Simulation summary

HSE06-D3(BJ)//r2SCAN+rVV10 run on amorphous SiO2 with 4.1 OH per nm², reaction MoCl5 → MoCl4* + Cl*, 1.45 nm² cell (remark: r2SCAN+rVV10 missed its lab check on barriers; one patch of a glass that a learned potential made; the slab has a lower form) finished: E_a from the adsorbed state = 3.06 eV, transition-state energy relative to the separated reactants = 1.91 eV